Si, substitutional iridium (IrSi), net spin moment: 1 μB for charge 0, 0 μB for charge -1
functional: DD-r2SCAN
remark: such values missed their lab check
full width at half maximum of the emission band at 0 K for hole capture at charge -1: 0.11 eV

monoclinic HfO2, aluminum-vacancy pair (AlHf–VO), 3-fold Hf-coordinated O site, mean distance 2.08 Å, total magnetic moment 0 μB for q = +1 and 1 μB for q = 0
functional: DD-r2SCAN
remark: the host also self-traps holes; such values missed their lab check
full width at half maximum of the emission band at 0 K for hole capture at charge 0: 0.51 eV

α-Al2O3 (R-3c), tantalum at an interstitial site (Ta_i), net spin moment: 2 μB for charge +1, 1 μB for charge 0
functional: HSE06 hybrid DFT
remark: such values missed their lab check
full width at half maximum of the emission band at 0 K for hole capture at charge 0: 0.61 eV

4H-SiC (P6_3mc), phosphorus-vacancy pair (PC–VC), at the h site of C and the k site of C, spin moment 0 μB in charge state +1 and 1 μB in charge state 0
functional: HSE06 hybrid DFT
remark: one charge is never the lowest (negative U); such values missed their lab check
full width at half maximum of the emission band at 0 K for hole capture at charge 0: 0.40 eV

β-Ga2O3 (C2/m), P on O's site, on the O site with 4 Ga neighbours at a mean 2.01 Å, net spin 1 μB at charge +4 and 0 μB at charge +3
functional: DD-r2SCAN
remark: it has rearranged away from the named sites; one charge is never the lowest (negative U); the same atoms are lower as another defect; an unsure charge correction; one vibration describes it poorly; the host also self-traps holes; such values missed their lab check
full width at half maximum of the emission band at 0 K for hole capture at charge +3: 0.44 eV

diamond (C), substitutional selenium (SeC), spin magnetic moments of 0 and 1 μB in charge states 0 and -1, respectively, metastable in charge state 0
functional: HSE06 hybrid DFT
remark: such values missed their lab check
full width at half maximum of the emission band at 0 K for hole capture at charge -1: 0.28 eV

GaN, arsenic-arsenic pair (AsN–AsN), net spin moment: 0 μB for charge +2, 1 μB for charge +1
functional: DD-r2SCAN
remark: such values missed their lab check
emission bandwidth at 0 K for electron capture by a center of charge +2: 0.43 eV

bixbyite In2O3 (Ia-3), indium-site osmium (OsIn), In site type: 6 × O at mean 2.19 Å, spin polarization 2 μB at q = +3 and 3 μB at q = +2, metastable minimum used for q = +2
functional: DD-r2SCAN
remark: such values missed their lab check
emission bandwidth at 0 K for electron capture by a center of charge +3: 0.54 eV

β-Si3N4, carbon-vacancy pair (CN–VN), 3-fold Si-coordinated N site (mean distance 1.73 Å) and 3-fold Si-coordinated N site (mean distance 1.74 Å), total magnetic moment 1 μB for q = -1 and 0 μB for q = -2, metastable configuration for q = -2
functional: HSE06 hybrid DFT
remark: the pair isn't bound at some charges; such values missed their lab check
emission bandwidth at 0 K for electron capture by a center of charge -1: 0.53 eV
full width at half maximum of the emission band at 0 K for hole capture at charge -2: 0.56 eV

AlN, calcium-vacancy pair (CaAl–VAl), spin magnetic moments of 2 and 1 μB in charge states -2 and -3, respectively, metastable in charge state -2
functional: DD-r2SCAN
remark: the pair isn't bound at some charges; such values missed their lab check
emission bandwidth at 0 K for electron capture by a center of charge -2: 0.57 eV